DFT results

ωB97M-V//ωB97X-D3(BJ) gives gaseous PdMe⁻ (anion of: methylpalladium) a ground-state spin multiplicity (2S + 1) of 1.

r²SCAN + spin-orbit coupling + Boltzmann transport with a constant mean free path predicts that Ca2Pt2Cd (Immm) (relaxed using the r2SCAN functional, a the shortest axis and c the longest) (remark: the same calculation in r2SCAN missed its lab check) has an apparent carrier density 1/(e·abs(⟨RH⟩)) at 295 K of 3.50 ×10²² cm⁻³ and a Hall-effect mobility at 295 K per nm of carrier mean free path of 1.11 cm² V⁻¹ s⁻¹.

PBE0-D3(BJ)//ωB97X-D3(BJ) gives the dissociation of gaseous Mg(CF3)2 into Mg(CF3) and CF3 (remark: not checked against measurements) an energy required to break the bond at T = 0 K of 2.52 eV.

r²SCAN+rVV10 gives the reaction N-H* + InMe3 → N-InMe2* + CH4 (first ligand exchange) on NH2-terminated α-cristobalite SiO2(101) (4.9 groups per nm²) (periodic cell with a 1.63 nm² cross section) (remark: the surface is metastable, as it has a lower form) a zero-point correction to the barrier height measured from the adsorbed reactants of -0.13 eV, a zero-point energy correction to the transition-state energy relative to the separated reactants of -0.12 eV, a zero-point energy correction to the adsorption energy before reaction of 0.01 eV and a zero-point energy correction to the reaction energy (separated reactants to separated products) of -0.03 eV.

CCSD(T)//ωB97X-D3(BJ) predicts that the gas-phase dissociative electron attachment e⁻ + PhCHO → Ph⁻ + HCO (parent molecule: benzaldehyde) (remark: not checked against measurements) has a thermochemical threshold at 0 K of 3.10 eV.

B3LYP-D4/C-PCM gives the third transition state in the aqueous cleavage of the Si-N bond of Si(NH2)F2-NHSiH3 (a cluster model of silicon nitride) by HF with H3O⁺ (3 further explicit waters, etchant at 1 mol/L, its parts already together, associative path; at this point: H transfer) an interatomic distance r(Si-N) for the bond to the departing group of 1.792 Å and a magnitude of the imaginary frequency ν‡ of 958 1/cm.

transition-state theory on HSE06-D3(BJ)//r²SCAN+rVV10 predicts that the reaction C(CH3)3* → H* + CH2C(CH3)2(g) (β-hydride elimination; the group's β H atom goes to a surface Ge atom that is two bonds from its site) at the two atoms of one dimer (Ge-C(CH3)3 and Ge-H) on otherwise clean Si(001)-2×1, with its top layer of Ge (2.36 nm² cell) (remark: not checked against measurements; a spin crossing wasn't calculated; a state with two lone dangling bonds may have a lower, spin-polarized form) has a log10 of the rate constant in s⁻¹ at 400 °C of -1.1, a log10 of the rate constant in s⁻¹ at 600 °C of 2.2, a log10 of the rate constant in s⁻¹ at 800 °C of 4.3 and a log10 of the rate constant in s⁻¹ at 1000 °C of 5.8.

r²SCAN+rVV10 predicts that a C atom (bonded to 3 H and N; one of 2 alike) of intact adsorbed 1,3-dimethylimidazol-2-ylidene on Cl/Si(100)-(2×1) (1 ML, one Cl per dimer atom) (areal coverage of 0.85 per square nanometer) (remark: a bond of the surface opens) has a shortest C–H bond of 1.08 Å, a longest C–H bond of 1.09 Å, a C-N bond distance of 1.44 Å and a height relative to the topmost heavy atom of the surface before adsorption of -0.5 Å.

PBEsol ΔSCF on r²SCAN+rVV10 geometries predicts that a surface Al atom (bonded to F and 3 N; 1.8 Å below the adsorbate-free surface's top heavy atom; Al-F 1.80 Å, Al-N 1.88 Å) beside reacted HCl (split into Cl (on Al) and H (on F)) on AlN(0001), with three F for every four top Al atoms (coverage 1.00 per nm²) (remark: its lab check passed, but had no case like this; the slab has an unscreened polarization field; the slab's own field lowers the top's lines by roughly 0.55 eV against the substrate's; its calibration, in a metal, may not carry over; other products may be lower) has a binding energy Eb of the aluminum 2p3/2 level with respect to the vacuum level of the surface without adsorbates (calibrated to one measured line) of 80.37 eV.

r2SCAN meta-GGA gives an O vacancy with added 2 H near the interface of Al2O3 on Si(001) (0.2 Å into the amorphous Al2O3 from interface 1, the upper (001) face of Si against Al2O3) (remark: one site in one model; not checked against measurements) a binding energy (positive if bound) relative to 2 separate atoms of interstitial H 6.4 Å into the amorphous Al2O3 (Fermi level at the VBM of Si) of 0.25 eV, a binding energy (positive if bound) relative to 2 separate atoms of interstitial H 6.4 Å into the amorphous Al2O3 (Fermi level at mid-gap of Si) of 1.01 eV and a binding energy (positive if bound) relative to 2 separate atoms of interstitial H 6.4 Å into the amorphous Al2O3 (Fermi level at the CBM of Si) of 1.38 eV.

rev-vdW-DF2 predicts that CHC adsorbed on the Al/Rh-terminated RhAl(110) surface has a minimum adsorbate–surface C–Al distance of 1.93 Å, a minimum adsorbate–surface C–Rh distance of 2.20 Å, a C-C bond length of the adsorbed species of 1.33 Å and an intra-adsorbate C–H bond length of 1.09 Å.

r²SCAN-D4//ωB97X-D3(BJ) gives dissociative electron capture by gaseous TaOCl3 to give TaOCl2⁻ and atomic chlorine (remark: not checked against measurements) a thermochemical threshold at 0 K of 3.23 eV.